First-principles data

bulk diffusion of Zn in fcc Al by PBEsol (remark: the same calculation in r2SCAN missed its lab check) => energy of substitutional Zn above the most favourable Zn configuration there 0.00 eV, energy of the Zn–vacancy complex on Al sites above the most stable Zn configuration there 0.73 eV
Zn grain-boundary diffusion in fcc Cu along the Σ5 (210)[001] symmetric tilt boundary by RPBE (remark: the same calculation in r2SCAN missed its lab check) => energy of substitutional Zn above the most favourable Zn configuration there 0.00 eV, energy of the Zn–vacancy complex on Cu sites above the most stable Zn configuration there 0.25 eV, relative stability of the Zn interstitial/interstitialcy (energy above the lowest-energy Zn state there) 0.28 eV